Simulation summary

Task: estimate the rev-vdW-DF2 result for the reaction W(C6H6)2(g) + 9 CH3OH(g) → W(s) + 9 CO(g) + 12 CH4(g) (remark: this method missed its lab check, putting depositions too far uphill).
Answer: ZPE-uncorrected reaction energy (electronic energies only) -1.02 eV, ΔG at 200 °C with each gas at 1 bar -9.66 eV, ΔG at 300 °C with each gas at 1 bar -11.20 eV and ΔG at 400 °C with each gas at 1 bar -12.74 eV

Q: What does G0W0@r2SCAN + r2SCAN relaxation energies give for P on O's site in alpha-Ga2O3 (R-3c) (remark: an unsure finite-size correction; the host's gap may be too narrow; not converged with the cell's size; not checked against measurements)?
A: The (5+/7+) transition level above the valence band is 1.82 eV.